- ilmenite NiTiO3 (space group R-3, #148): LDA+U (remark: not the ground state) largest spin moment on one atom 1.702 μB; vs experiment: ordered moment = 2.3 μB (for Ni, neutron diffraction)
- Na2OsRuF12 (space group C2, #5): GGA-PBEsol largest spin moment on one atom 2.087 μB, energy of mixing from NaRuF6 and NaOsF6 in the P312 structure -0.016 meV/atom
- BaMnCO3F2 (space group P63/m, #176): GGA-PBEsol largest spin moment on one atom 4.197 μB
- (11-20)-oriented KGeVCl6 surface (space group P312, #149), 13.0 Å thick layer: LDA largest spin moment on one atom 1.845 μB
- BaRh2F12 (space group P-1, #2), 2D form, number of layers: 1: r²SCAN largest spin moment on one atom 1.064 μB
- (100)-oriented Mn3Ni surface (space group I4/mmm, #139), 3.5 Å thick layer: PBEsol+SOC largest spin moment on one atom 3.786 μB, largest orbital moment on one atom, in size 0.041 μB
- K8Sc4In4PO15 (space group Cm, #8): MS-B86bl largest spin moment on one atom 0.321 μB
- Sr6Hf6HO17 (space group I422, #97): GGA-PBEsol (remark: doubtful: the moment doesn't fit the electron count, so bands are partly filled on this k-mesh) largest spin moment on one atom 0.048 μB
- FeZrBr6 (space group C2/m): r2SCAN+rVV10 largest spin moment on one atom 3.580 μB
- VP2O7 (space group P21, #4): AM05 largest spin moment on one atom 0.986 μB
- (11-20)-oriented MnNiF6 surface (space group R-3, #148), 7.4 Å thick layer: LDA+U largest spin moment on one atom 3.240 μB
- TiVO4, thin (010)-oriented layer, ~8 Å slab cut parallel to the {100} planes of the tetragonal parent structure: GGA-PBEsol largest spin moment on one atom 0.789 μB
- (001)-oriented InMnI3 surface (space group C2/m, #12), 10.6 Å thick layer: BEEF-vdW (remark: not the ground state) largest spin moment on one atom 4.281 μB
- L12 VPd3, substitutional Be on the Pd site, 1 in every 24 substituted: r²SCAN largest spin moment on one atom 1.903 μB
- LaMoO4 (space group I41/amd, #141): LDA largest spin moment on one atom 0.621 μB
- HfTa3Mn8 (space group P3m1, #156), substitutional Co on the Mn site (site 4 of 4), Co doping level: 12.5%: r²SCAN largest spin moment on one atom 2.632 μB